First-principles data

C11H22N2S4 (space group P2_1) by r2SCAN+rVV10 → CBM effective mass 3.50 m_e
Eu(BF4)Cl (space group Pmn2_1) by r2SCAN → CBM effective mass 1.50 m_e